Compound  Space group  System  Method  Result
HSSeY  No. 6  -  r²SCAN+rVV10  heat of formation -1.5 eV atom⁻¹
Ca2CdO6W  No. 146  -  HSE06  conduction-band effective mass 1.10 m0
BeZnS2  Pmn21  -  SG4  average volume per atom 16 Å³/atom
AsAuCa2  No. 225  in the unit cell of Ca2AuSb  revM11  calculated band gap 3.7 eV
GaIn3S2Se2  No. 160  at 3 GPa  r²SCAN+rVV10  calculated band gap 1.1 eV
K2PdS2  No. 36  -  PET-OMat-S (machine-learned potential)  heat of formation -0.9 eV atom⁻¹
CHf2N5Ti4  No. 156  -  PET-MAD-S 1.6 (machine-learned potential)  heat of formation -1.8 eV atom⁻¹
CsS3Si  No. 2  uniaxially strained by +1.5% along [100], zero transverse strain  r2SCAN  mean NN distance 2.427 Å; shortest bond length from S to its first coordination sphere 2.148 Å; maximum first-shell S–neighbour separation r_max 2.428 Å
As2In5N2P  No. 160  (0001) in-plane biaxial strain of +1.6%  HSE06  average volume per atom 23 Å³/atom
HfS3SeV  No. 156  -  SCAN+rVV10  average volume per atom 21 Å³/atom
AlGaIn2O6  No. 187  -  PBEsol  lowest zone-center optical phonon frequency (negative if imaginary) 87.22 cm^-1; ⟨ε∞⟩ 4.289; lattice contribution to the c-axis thermal conductivity at 300 K 17.38 W m-1 K-1; long-wavelength refractive index n∞ averaged over polarisation directions 2.071; extraordinary minus ordinary refractive index -0.027
Au2BaGa  No. 166  -  SCAN  average volume per atom 25 Å³/atom
Mg3Rh4ZnZr4  No. 107  -  MACE-MPA-0 (machine-learned potential)  vt (polycrystal) 2.545 km s⁻¹; Debye temperature derived from elastic moduli 323.4 K
CsNaP2Zn2  No. 164  -  PET-OMat-S (machine-learned potential)  average volume per atom 25 Å³/atom
Be3MgSeTe3  No. 160  -1.6% [0001] uniaxial strain  PET-OMat-S (machine-learned potential)  average volume per atom 24 Å³/atom
YAlO3  Pnma  +1.2% uniaxial strain along [100]  SevenNet-l3i5 (machine-learned potential)  elastic strain energy 1.000 meV atom⁻¹; uniaxial stress (+ tensile, − compressive) 2.547 GPa